Calculations on Ge<sub>3</sub>Si<sub>2</sub>C [I-4m2, No. 119] with r2SCAN+D3(BJ) (remark: doubtful: it includes the strain energy of another functional's geometry) yield a heat of formation of 0.38 eV/atom. Calculations on Nb2RuCu [Cmmm] with DFT (r2SCAN) yield a heat of formation of -0.08 eV/atom. With MS2, we obtain for Cu<sub>4</sub>SnPbTe<sub>6</sub> [Cm, No. 8] (remark: doubtful: it includes the strain energy of another functional's geometry) a heat of formation of -0.07 eV/atom. With hybrid DFT (HSE06), we obtain for ScRuNiZn [Pmmm, No. 47] (remark: doubtful: it includes the strain energy of another functional's geometry) a heat of formation of -0.46 eV/atom. Calculations on Ba<sub>2</sub>Al<sub>3</sub>Ag [R-3m, No. 166] with DFT (r2SCAN) yield a heat of formation of -0.21 eV/atom. With PET-OMat-S (machine-learned potential), we obtain for MnGa<sub>2</sub> [P6/mmm, No. 191] (remark: doubtful: it relaxed to a cell whose proportions differ from the given one's by over 8%) a heat of formation of 0.07 eV/atom. Calculations on LiYAl<sub>4</sub> [P-3m1, No. 164] with DFT (PBEsol) yield a heat of formation of -0.29 eV/atom. With hybrid DFT (HSE06), we obtain for Cs2LiYI6 [Fm-3m] a heat of formation of -1.70 eV/atom. Calculations on CdZnSi2P4 [I-4] with DFT (LDA) yield a heat of formation of -0.25 eV/atom. With DFT (PBEsol), we obtain for TiNbC [I4<sub>1</sub>md, No. 109] a heat of formation of -0.60 eV/atom. Calculations on Ba2HfS2Te2 [I4/mmm] with DFT (r2SCAN) yield a heat of formation of -2.03 eV/atom. With DFT (r2SCAN), we obtain for Sr<sub>4</sub>ZnCdAs<sub>4</sub> [Cm, No. 8] a heat of formation of -1.15 eV/atom.